Computed values

AlCuNiZr(110) surface in F-43m, 8.6 Å film by r²SCAN => mean density of states in a window of roughly ±0.2 eV centred on E_F 0.596 states/eV per atom
ZnBeTe2 in Cm, V_Zn^× center (site 1 of 2), 32-atom cell, from the pure elements by MACE-MPA-0 (machine-learned potential) => formation energy 1.8 eV
ordered Sc0.125In0.75Ga0.125N in C2/m, V_In^× center (site 1 of 3), 32-atom cell, from the pure elements by r2SCAN+D3(BJ)-ATM (remark: doubtful: it includes the strain energy of another functional's geometry) => formation energy 5.3 eV
L10 PtV(110) surface, 5.7 Å film by PBEsol+DMFT => largest screened d-shell local moment in the paramagnetic phase 1.012 Bohr magnetons, max. d-shell μ_inst 2.214 Bohr magnetons, quasi-particle mass in units of the bare band mass 1.650
NbPdSi in Pnma, (010) surface, 5.6 Å film by r²SCAN => γ_surf 2.4 J m-2
Nb3TaC5 in Cm by mBEEF => mean density of states in a window of roughly ±0.4 eV centred on E_F 0.367 states/eV per atom
GaYSr in P4/nmm, Y_Sr^× center, 24-atom cell by r²SCAN => maximum displacement of a host atom from its unrelaxed position 0.253 Å
Bi2In2Au3(001) surface in C2/m, 17.2 Å film by GGA-PBEsol => mean density of states in a window of roughly ±0.2 eV centred on E_F 0.370 states/eV per atom
Mg2Zn3S3O2 in P1 by r2SCAN+D3(BJ)-ATM => E_f -1.6 eV/atom
Ti2Ba3O6 in I4/mmm, Cd_Ti center, 1 in 6 by r²SCAN (remark: doubtful: the average over energy may be far from the value at the Fermi level itself, and can even change the other way) => mean density of states in a window of roughly ±0.4 eV centred on E_F 0.228 states/eV per atom
SnHf3Se6Te2 in Cm, sheet, 1 layer by BEEF-vdW (remark: doubtful: it includes the strain energy of another functional's geometry) => E_f -0.9 eV/atom
RuCuO4, (010) film, about 9 Å thick ({100} on the underlying tetragonal axes), with Se for the outermost O by GGA-PBEsol => electron work function 5.6 eV
strontium zinc oxide(100) surface in Pnma, 8.7 Å film by r²SCAN (remark: doubtful: the cells may differ in a second way, such as a distortion that only some of them made, so their differences needn't come from the stated change) => γ_surf 1.2 J m-2
NiBa2N2 in I4/mmm by HSE06 => E_f -0.5 eV/atom
ordered WS1.5Te0.5, Se_S center (site 2 of 3) in a sheet, 4.17% Se by HSE06 => out-of-plane distance between the outermost atoms 3.493 Å, mean distance between the dopant and its 3 nearest neighbours 2.520 Å, relative change in area per atom 0.276 %
Cu3TlS2(110) surface in C2/m, 10.9 Å film by GGA-PBEsol => E_vac − E_VBM 4.5 eV
ordered In0.375Ga0.625P0.5As0.5 in Cm by GFN1-xTB (tight binding) => excess enthalpy over a mechanical mixture of Pmc21 In2PAs and Pmc21 Ga2PAs -152.9 meV per atom
Sn3Ni2 in R-3c by HSEsol => calculated energy band gap 0.0 eV
Ge3SnSiC3 in Cm by r²SCAN => calculated energy band gap 0.2 eV
SnGe5 in P3m1, Al_Sn center (site 1 of 2), 1 in 8 by HSE06 (remark: doubtful: the cell isn't fully relaxed) => calculated occupied-unoccupied gap 0.000 eV
BiPd2Te3 in P-3m1 by GGA-PBEsol => mean density of states in a window of roughly ±0.4 eV centred on E_F 0.481 states/eV per atom
Mg6Pt5Au in P2/m, neutral Pt vacancy (next to 8 Mg and 4 Pt), 24-atom cell by GGA-PBEsol => mean density of states in a window of roughly ±0.4 eV centred on E_F 0.276 states/eV per atom
Ag3W5(100) surface in Immm, 5.0 Å film by GGA-PBEsol (remark: doubtful: the cell's symmetry or starting geometry may have kept it from a lower structure) => γ_surf 2.5 J m-2
CoNi2Zn in P4/mmm by PET-OMat-S (machine-learned potential) (remark: without LO-TO splitting) => highest Γ-point phonon frequency 270 cm-1
Al3B2As5(100) surface in I-4m2, 7.4 Å film by HISS => calculated energy band gap 1.2 eV
cobalt sesquiselenide, (0001) film, about 10 Å thick, with Fe for the outermost Co by OFR2 => spin polarisation of the electronic states near the Fermi level 0.10 %
cotunnite-type manganese difluoride(001) surface, 3.4 Å film by r²SCAN (remark: not the ground state) => E_vac − E_VBM 6.0 eV
Zn8AuMg3 in R3m, Ga_Zn center (site 2 of 4), 3.12% Ga by GGA-PBEsol => mean density of states in a window of roughly ±0.4 eV centred on E_F 0.269 states/eV per atom
ScTeSe(010) surface in Cmcm, 14.5 Å film by r2SCAN+rVV10 => γ_surf 0.7 J m-2
VSc2AsO8 in I-4m2 by PBEsol+U => average volume per atom 12 Å³/atom
ordered Cs0.5K0.5CdSb(11-20) surface in P-3m1, 9.6 Å film by PBEsol+D3(BJ) => E_vac − E_VBM 3.7 eV
Ti2MoCoIr2Si3 in Amm2 by r²SCAN => E_f -0.8 eV/atom